Computed values

Lu2 N1 (R-3m, no. 166) was studied in optB88-vdW, where its basal-plane ρλ equals 10.71 10⁻¹⁶ Ω m² and its ρ_0λ along c equals 35.70 10⁻¹⁶ Ω m².
Within GGA-PBEsol, La3 O2 S1 (P-3m1, no. 164) is found to have a basal-plane ρλ of 17.54 10⁻¹⁶ Ω m², a ρ_0λ along c of 14.26 10⁻¹⁶ Ω m², a VRH Poisson's ratio of 0.282, a polycrystalline P-wave velocity of 5.279 km/s, a transverse sound velocity v_t of the polycrystalline aggregate of 2.909 km/s and a Θ_D (elastic) of 362.2 K.
Within GGA-PBEsol, Mo2CGe (R3m) (on the lattice of V2CGe) is found to have a basal-plane ρλ of 7.220 10⁻¹⁶ Ω m² and a ρ_0λ along c of 9.946 10⁻¹⁶ Ω m².
Within r²SCAN, Mo (+1.5% [001] uniaxial strain) is found to have a basal-plane ρλ of 6.272 10⁻¹⁶ Ω m², a ρ_0λ along c of 6.292 10⁻¹⁶ Ω m², an E_strained − E_unstrained of 4.436 meV/atom and a uniaxial stress σ (positive in tension) of 6.024 GPa.
Pd (+1.6% axial strain along [111] at fixed cross-section) was studied in rSCAN, where its basal-plane ρλ equals 4.244 10⁻¹⁶ Ω m², its ρ_0λ along c equals 4.921 10⁻¹⁶ Ω m², its E_strained − E_unstrained equals 3.059 meV/atom and its uniaxial stress σ (positive in tension) equals 4.070 GPa.
Within GGA-PBEsol, Ge1 Ru1 V1 (P-6m2, no. 187) (at the lattice parameters of NbRuGe) is found to have a basal-plane ρλ of 13.64 10⁻¹⁶ Ω m² and a ρ_0λ along c of 6.127 10⁻¹⁶ Ω m².
Within GGA-PBEsol, YScPd2Ga2 (P-3m1) is found to have a basal-plane ρλ of 14.72 10⁻¹⁶ Ω m², a ρ_0λ along c of 9.266 10⁻¹⁶ Ω m², a VRH Poisson's ratio of 0.326, a polycrystalline P-wave velocity of 4.631 km/s, a transverse sound velocity v_t of the polycrystalline aggregate of 2.353 km/s and a Θ_D (elastic) of 298.9 K.
Within WC, L11 PtCu (R-3m, no. 166) is found to have a basal-plane ρλ of 6.781 10⁻¹⁶ Ω m² and a ρ_0λ along c of 15.53 10⁻¹⁶ Ω m².
Within r²SCAN, Au (-3% isotropic strain within the (111) plane) is found to have a basal-plane ρλ of 8.275 10⁻¹⁶ Ω m², a ρ_0λ along c of 8.719 10⁻¹⁶ Ω m² and a direction-averaged in-plane stress σ_ip (positive for tension) of -6.188 GPa.
As1 La2 Pd2 Si1 (P-6m2, no. 187) was studied in GGA-PBEsol, where its basal-plane ρλ equals 18.16 10⁻¹⁶ Ω m², its ρ_0λ along c equals 37.60 10⁻¹⁶ Ω m², its VRH Poisson's ratio equals 0.340, its polycrystalline P-wave velocity equals 4.446 km/s, its transverse sound velocity v_t of the polycrystalline aggregate equals 2.192 km/s and its Θ_D (elastic) equals 262.4 K.
Within GGA-PBEsol, rock-salt TiC (Fm-3m) (+1.5% uniaxial strain along [001], other dimensions held) is found to have a basal-plane ρλ of 23.56 10⁻¹⁶ Ω m², a ρ_0λ along c of 23.15 10⁻¹⁶ Ω m², an E_strained − E_unstrained of 3.549 meV/atom and a uniaxial stress σ (positive in tension) of 7.546 GPa.
Within GGA-PBEsol, LaNi2Ge (R-3m) is found to have a basal-plane ρλ of 8.759 10⁻¹⁶ Ω m², a ρ_0λ along c of 25.33 10⁻¹⁶ Ω m², a VRH Poisson's ratio of 0.365, a polycrystalline P-wave velocity of 4.276 km/s, a transverse sound velocity v_t of the polycrystalline aggregate of 1.969 km/s and a Θ_D (elastic) of 254.3 K.
C1 Ga1 V2 (R3m, no. 160) (at the lattice parameters of Ta2GaC) was studied in r²SCAN, where its basal-plane ρλ equals 12.19 10⁻¹⁶ Ω m² and its ρ_0λ along c equals 27.25 10⁻¹⁶ Ω m².
Within GGA-PBEsol, ScS (P-6m2) is found to have a basal-plane ρλ of 8.183 10⁻¹⁶ Ω m² and a ρ_0λ along c of 12.22 10⁻¹⁶ Ω m².
Nb2 Rh1 V1 (P4/mmm, no. 123) was studied in r²SCAN, where its basal-plane ρλ equals 9.526 10⁻¹⁶ Ω m² and its ρ_0λ along c equals 16.33 10⁻¹⁶ Ω m².
Within GGA-PBEsol, Al1 Cu1 Ga1 Ni1 (P4mm, no. 99) (at the lattice parameters of PdNiGaAl) is found to have a basal-plane ρλ of 9.928 10⁻¹⁶ Ω m² and a ρ_0λ along c of 13.20 10⁻¹⁶ Ω m².
Ag1 Cu1 Hf1 Pt1 (I-4m2, no. 119) (at the lattice parameters of HfPtPdCu) was studied in GGA-PBEsol, where its basal-plane ρλ equals 16.53 10⁻¹⁶ Ω m² and its ρ_0λ along c equals 37.05 10⁻¹⁶ Ω m².
Within r²SCAN, NbCuRhAl (P4mm) is found to have a basal-plane ρλ of 8.530 10⁻¹⁶ Ω m² and a ρ_0λ along c of 17.76 10⁻¹⁶ Ω m².
hcp Cd (P6_3/mmc, no. 194) was studied in r²SCAN, where its basal-plane ρλ equals 12.42 10⁻¹⁶ Ω m² and its ρ_0λ along c equals 12.46 10⁻¹⁶ Ω m².
Mg2AuIn (P4/mmm) was studied in GGA-PBEsol (remark: doubtful), where its basal-plane ρλ equals 9.000 10⁻¹⁶ Ω m².
Within GGA-PBEsol, Pt1 Rh2 Zn1 (I4/mmm, no. 139) is found to have a basal-plane ρλ of 13.34 10⁻¹⁶ Ω m², a ρ_0λ along c of 18.01 10⁻¹⁶ Ω m², a VRH Poisson's ratio of 0.326, a polycrystalline P-wave velocity of 5.144 km/s, a transverse sound velocity v_t of the polycrystalline aggregate of 2.612 km/s and a Θ_D (elastic) of 363.5 K.
Within r²SCAN, Ti1 W2 (I4/mmm, no. 139) is found to have a basal-plane ρλ of 5.722 10⁻¹⁶ Ω m², a ρ_0λ along c of 12.62 10⁻¹⁶ Ω m² and a relative total energy (P-3m1 phase taken as zero) of 30.73 meV/atom.
Hf1 Rh3 Ti2 (P4/mmm, no. 123) was studied in GGA-PBEsol, where its basal-plane ρλ equals 9.802 10⁻¹⁶ Ω m², its ρ_0λ along c equals 19.54 10⁻¹⁶ Ω m², its VRH Poisson's ratio equals 0.381, its polycrystalline P-wave velocity equals 5.076 km/s, its transverse sound velocity v_t of the polycrystalline aggregate equals 2.226 km/s and its Θ_D (elastic) equals 302.0 K.
Within r²SCAN, Sb1 Ti1 Zr1 (I4mm, no. 107) is found to have a basal-plane ρλ of 19.20 10⁻¹⁶ Ω m² and a ρ_0λ along c of 9.656 10⁻¹⁶ Ω m².